Calculated properties

* FeNi3 (I4/mmm), Fe-site Pt, 1 in 8: r2SCAN (remark: doubtful: it includes the strain energy of another functional's geometry) ΔE_sub 0.14 eV
* Si2GeN4 (P21/m), N-site S (site 4 of 4), 1 in 16: PBE+D3(BJ) (remark: doubtful: it includes the strain energy of another functional's geometry) ΔE_sub 4.40 eV
* Co9S8 (Fm-3m), Ni substituting for Co (6-fold site), 1 in 18: PET-OMat-S (machine-learned potential) ΔE_sub 0.19 eV
* Zr3GeO8 (I-42m), Zr-site Ta (4-fold site), 1 in 6: PBE (remark: doubtful: it includes the strain energy of another functional's geometry) ΔE_sub 3.41 eV
* Sn3HfO8 (P2/m), Sn-site In (site 2 of 2), 1 in 6: PET-MAD-S 1.6 (machine-learned potential) ΔE_sub 2.15 eV
* In3Ga3P2Sb4 (P2), Pb substituting for In (next to 4 Sb), 1 in 6: PET-MAD-S 1.6+D3(BJ) (machine-learned potential) ΔE_sub 0.97 eV
* Ga3InSe3S (P3m1), Ga-site Zn (next to 1 In and 3 Se), 1 in 12: PBE+D3(BJ) ΔE_sub 0.68 eV
* Zn5CdO6 (Pmm2), Zn-site Cu (site 1 of 3), 1 in 10: vdW-DF-cx (remark: doubtful: it includes the strain energy of another functional's geometry) ΔE_sub 2.69 eV
* HgZnTe2 (P3m1), Cl substituting for Te (next to 1 Hg and 3 Zn), 1 in 18: LDA (remark: doubtful) ΔE_sub 0.30 eV
* SiO2 (C2), Si-site Al (site 2 of 3), 1 in 8: PBEsol (remark: doubtful: it includes the strain energy of another functional's geometry) ΔE_sub 2.68 eV
* Nb2LiKO6 (C2), Nb-site Zr (site 1 of 2), 1 in 6: PBEsol ΔE_sub 0.83 eV
* AlYPAs (Pmm2), P-site S, 1 in 8: r2SCAN ΔE_sub -0.84 eV
* hexagonal WC (P-6m2), B substituting for C, under -3% of biaxial strain in the (0001) plane, 1 in 18: PBE ΔE_sub 0.90 eV
* Co7Zr4Ge6 (Im-3m), Zr-site Hf, 1 in 8: PBE ΔE_sub 0.15 eV
* Pd5Ti3 (P4/mmm), Ti-site Mg (next to 10 Pd and 4 Ti), 1 in 12: SevenNet-l3i5 (machine-learned potential) ΔE_sub 0.12 eV
* W2MoN3 (R32), N-site P, 1 in 12: PET-MAD-S 1.6 (machine-learned potential) ΔE_sub 1.10 eV
* AlGa2As3 (Imm2), Ga-site Ge, 1 in 10: LDA (remark: doubtful: it includes the strain energy of another functional's geometry) ΔE_sub 1.46 eV
* MgHg2STe2 (P3m1), Ga substituting for Mg, 1 in 4: PBEsol ΔE_sub 1.23 eV
* SnGeTe2 (R3m), Ge-site Sb (site 1 of 2), 1 in 8: PBE (remark: doubtful: it includes the strain energy of another functional's geometry) ΔE_sub 0.60 eV
* MoNb2TiN4 (P-6m2), Mo-site Bi, 1 in 4: PBE ΔE_sub 6.34 eV
* TaNb2CN2 (C2), B substituting for C, under +2.4% of biaxial strain in the (100) plane (on the ordered crystal's own axes), 1 in 4: LDA ΔE_sub 1.22 eV
* NiCoMn2Sb2 (R3m), Sb-site Bi (next to 3 Co and 1 Ni), 1 in 8: MACE-MPA-0 (machine-learned potential) ΔE_sub 1.03 eV
* PtSn2S2Se4 (Cm), S-site Br (next to 2 Pt and 1 Sn), 1 in 6: PBE+D3(BJ) ΔE_sub 0.27 eV
* defect chalcopyrite Al2CdTe4, Cd-site In, 1 in 5: SevenNet-0 (machine-learned potential) ΔE_sub 0.36 eV
* Ag3LiO2 (Ibam), Li-site Cd, 1 in 4: PBEsol ΔE_sub 2.50 eV
* ZnSiN2 (P3m1), Al substituting for Zn, 1 in 9: LDA (remark: doubtful) ΔE_sub -1.87 eV
* PbSn4SeTe4 (Fmm2), Sb substituting for Te (site 2 of 4), 1 in 12: revPBE (remark: doubtful: it includes the strain energy of another functional's geometry) ΔE_sub 1.15 eV
* Sc2YN3 (P2/m), N-site O (site 4 of 4), 1 in 12: MACE-MPA-0+D3(BJ) (machine-learned potential) ΔE_sub -3.37 eV
* LiAgTa2O6 (R3), W substituting for Ta (site 1 of 2), 1 in 8: PBEsol ΔE_sub 3.21 eV
* Y3LaSe4 (Pm-3m), La-site Zr, 1 in 4: LDA ΔE_sub 1.29 eV
* La3CuGeSe7 (P63), P substituting for Se (site 1 of 3), 1 in 14: PET-OMat-S (machine-learned potential) ΔE_sub 1.84 eV
* AlCsO2 (I41/amd), Al-site Ge, under -1% of biaxial strain in the (001) plane, 1 in 8: LDA (remark: doubtful: it includes the strain energy of another functional's geometry) ΔE_sub 6.05 eV